Crystal  Space group  Case  Method  Near-Fermi-level density of states (DOS, window half-width ≈ 0.2 eV) [states/eV per atom]
Zr<sub>3</sub>NbC<sub>2</sub>N<sub>2</sub> (11-20)  R-3m, #166  6.4 Å thick film  HSE12  0.316